At the PET-OMat-S (machine-learned potential) level, CdHgSn2S2 (space group Pm) (remark: doubtful: it relaxed to a cell whose proportions differ from the given one's by over 8%) shows an atomic volume of 28.5 Å3/atom. At the PET-OMat-S+D3(BJ) (machine-learned potential) level, CdHgZn<sub>4</sub>S<sub>6</sub> (space group P3m1) shows a Voigt–Reuss–Hill shear modulus of 24.48 GPa, an E<sub>VRH</sub> of 65.59 GPa, a second-order elastic constant C<sub>11</sub> of 97.98 GPa, a second-order elastic constant C<sub>12</sub> of 51.22 GPa, a second-order elastic constant C<sub>13</sub> of 46.95 GPa and a second-order elastic constant C<sub>33</sub> of 132.2 GPa. According to r2SCAN+SOC, Ti<sub>2</sub>MoSn (space group Cmcm) has a heat of formation of -0.38 eV/atom. According to PET-OMat-S (machine-learned potential), MgPb2Sn2Se5 (space group R3m) has an atomic volume of 27.3 Å3/atom.